When Rh in place of one Co atom 3.0 Å below the Co/Si-terminated CoSi(100) surface is calculated with r2SCAN+rVV10 on rescaled rev-vdW-DF2 geometries (remark: the same calculation in rev-vdW-DF2 missed its lab check on pure metals; the slab may have a lower magnetic state), the segregation energy relative to the equivalent site 4.3 Å below the surface (negative if this site is favored) is -0.08 eV.
We ran r2SCAN molecular dynamics on one impact of a neutral 5 eV H atom on unpassivated a-Al2O3 (0° off-normal, 0 K slab, initial line of flight 0.79 Å from O (z = 0.6 Å) and 0.88 Å from Al (z = 1.2 Å), depth z positive into the slab from the outermost host atom) (remark: one trajectory, not a mean; a learned potential made the glass) and found that its E_kin of the projectile at 12.9 fs is 3.60 eV, its E_kin of the projectile at 15.3 fs is 3.72 eV, its E_kin of the projectile at 17.7 fs is 3.76 eV, its E_kin of the projectile at 20 fs is 3.77 eV and its E_kin of the projectile at 22.3 fs is 3.76 eV.
When Sb at the Σ7 [-111] symmetric tilt boundary with a (321) boundary plane in bcc Mo (solute on the Mo site 2.0 Å away from the interface plane, boundary area of 0.93 nm² per solute atom) is calculated with r²SCAN (remark: this method missed its lab check), the energy change on moving the solute from a substitutional site in bulk Mo to the segregation site is -0.34 eV.
We ran r2SCAN+rVV10 on the band of the antisymmetric Hf-Cl stretch of Cl bonded to Hf (one mode per cell) at the reacting site before the step O-HfCl3* + iPrOH → O-HfCl2(OiPr)* + HCl (earlier: HfCl4 binds at O-H and loses Cl as HCl) on α-cristobalite SiO2(101) with 4.9 single silanols per nm² (1.6 nm² cell) (remark: such values missed their lab check in r2SCAN+rVV10; less sure, as it couples to atoms that were held) and found that its ω_harm is 356 cm^-1 and its ω_harm (D in place of H) is 353 cm^-1.
We ran ωB97X-D3(BJ) on the gas-phase reaction MoCp2 + SiF(OH)(OSiH3)2 → MoH(OSiF(OSiH3)2)Cp2 (second reactant: a molecular model of a silanol beside a fluoride; surface modeled: silica) and found that its Hirshfeld charge of Mo in the first reactant is 0.36 e, its H–O bond length (reacting bond, second reactant) is 0.96 Å and its second-reactant Mayer bond order for the H–O bond that undergoes reaction is 0.93.
We ran TASK on Ga on As's site near the interface of Al2O3 on In0.5Ga0.5As(110) (3.1 Å into the In0.5Ga0.5As from interface 1, the upper (110) face of In0.5Ga0.5As against Al2O3, at a site bonded to 2 Ga + 2 In) (remark: one site in one model; the same calculation in HSE06 missed its lab check) and found that its effective correlation energy U for defect charge q = +1 is 0.02 eV, its effective correlation energy U for defect charge q = 0 is 0.98 eV and its effective correlation energy U for defect charge q = -1 is -0.05 eV.
We ran PBEsol on r2SCAN geometries on one impact of a neutral 75 eV Ar atom on fluorinated monoclinic HfO2(-111), with 18.3 F per nm² (incident along the normal, aimed at a point 0.1 Å from the middle of the widest gap between the top atoms, on a line that passes 1.73 Å from F 1.0 Å above the top and 1.85 Å from F 0.3 Å above the top, slab at 0 K) (remark: not checked against measurements; an atom too slow to escape was removed all the same; one trajectory, not a mean) and found that its total-energy difference, final state (relaxed slab, departed species at rest) minus initial state (undisturbed slab, free projectile) is 9.50 eV.
When the Si impurity on the (111) surface of aluminum (Fm-3m) (unreconstructed stepped (332) surface, 13.1 Å wide terraces, close-packed B steps with triangular microfacets, one first-layer Al at the terrace center replaced by Si every 8.5 Å parallel to the step) is calculated with GGA-PBEsol (remark: converged only to about 0.04 eV), the work function change relative to the clean surface is 0.01 eV.
When an ordered monolayer of the sulfonic acid C12H26O3S (R-SO3H → RSO3* + ½ H2, R = dodecyl) on pristine Ta(110) (5.21 × 10¹⁴ molecules/cm², 2 per cell) is calculated with BEEF-vdW on rev-vdW-DF2 geometries (remark: this kind of calculation missed its lab check; such changes were mostly too negative; its size may be too small, as electrons may leak into the layer), the work function shift ΔΦ on coating is -3.03 eV.
We ran rev-vdW-DF2 on the reaction Ru(acac)2(CO)2* → Ru(CH3C(O)CC(CH3)O)(acac)(CO)2* + H* on Al-terminated RuAl(100) precovered with 22.3 Ru per nm² (1.61 nm² cell, acac: acetylacetonate) (remark: the program warned about an electronic state; the search may have missed a lower arrangement of the layer) and found that its transition-state C–H bond length for the bond being broken is 1.66 Å, its magnitude of the imaginary frequency at the transition state in the rigid-slab approximation is 851 cm^-1, its transition-state net Bader charge of the adsorbate is -1.36 e and its ΔZPE‡ (forward) is -0.22 eV.
When an O atom (bonded to 2 In and 2 Ga; to 2 In and 1 Ga without the defect; 2.61 Å from the defect) at interstitial H (charge -1; as H on metal; nearest metals In at 1.8 Å, Ga at 1.9 Å, Ga at 2.6 Å, In at 2.7 Å and Ga at 3.2 Å) in amorphous In-Ga-O with In:Ga = 1:2 is calculated with r²SCAN (remark: not checked against measurements; a learned potential made the glass; usually not the lowest form at this charge; without the cell's charged background, about 0.2 eV higher per unit of positive charge; with the core hole its sign may differ), the initial-state O 1s core-level shift (CLS) from the mean O binding energy in the defect-free film is 0.06 eV and the O 1s binding energy shift in the initial-state approximation, relative to the same atom without the defect is -0.20 eV.
We ran rev-vdW-DF2 on the bond-breaking step NH3* → NH2* + hydrogen adatom on ruthenium (10-15) with a preadsorbed NH density of 8.9 nm⁻² (simulation cell of 1.35 nm² in the surface plane) (remark: this method missed its lab check on clean surfaces' barriers) and found that its reaction barrier measured from the adsorbed reactant is 1.28 eV, its E_a,rev (from separately adsorbed products) is 1.59 eV, its E_TS relative to the gas-phase reactant is 0.40 eV and its coverage-induced shift of the transition-state energy from its clean-surface value, both relative to the gas phase is 0.90 eV.
We ran r2SCAN+rVV10 on the etch step F2(g) → 2 F (together on 1 S) (F2 breaking its F-F bond) on monolayer WS2 (periodic slab with a lateral area of 1.39 nm²) (remark: not checked against measurements; no saddle was found) and found that its activation energy barrier with the start of the path taken as zero is 0.00 eV.
We ran r²SCAN on O vacancy with added S near the amorphous HfO2/amorphous InGa3Zn2O8 interface (0.7 angstroms inside the InGa3Zn2O8 (amorphous) from interface 1) (remark: one site in one model; shallow levels aren't counted; includes a wider rearrangement of the stack; a more oxidized form may be more stable) and found that its stable charge state q at E_F = E_V (amorphous InGa3Zn2O8) is 6 e.
We ran HSE06 on r2SCAN geometries on an O atom (bonded to 2 Ga and 1 Zn; 3.90 Å from the defect) at an O vacancy holding one H (charge -1; as H on metal; the missing O was bonded to 2 Ga and 2 Zn; nearest metals Ga at 1.8 Å, Zn at 2.1 Å, Zn at 2.1 Å, Ga at 2.4 Å and Ga at 3.3 Å) in amorphous Ga-Zn-O with Ga:Zn = 2:1 (remark: such values missed their lab check; a learned potential made the glass; metals trap two of the electrons; includes a lasting rearrangement of the glass) and found that its ¹⁷O quadrupole coupling C_Q (eQV_zz/h) is 5.13 MHz.
When Be on the Sn site in rutile tin dioxide (P4_2/mnm) (q = -2, with off-site relaxation of the beryllium atom) is calculated with r²SCAN, the on-site force constant of Be along the softest direction is 4.4 eV/Å², the on-site force constant of Be along the intermediate principal axis is 13.8 eV/Å² and the maximum principal value of the onsite force-constant tensor Φ_ii of the beryllium atom is 13.9 eV/Å².